Computed values

When C20H8N2S4 (space group P21/c, no. 14) (pressure: 0.5 GPa) is calculated with HSE06+D3, the calculated E_g is 2.64 eV.